Calculated properties

A neutral vacancy on the Fe sublattice in Mn2Fe5Al [I4/mmm] was studied in r2SCAN with the RPA's correction, where its Fe vacancy formation energy with RPA correction equals 1.31 eV.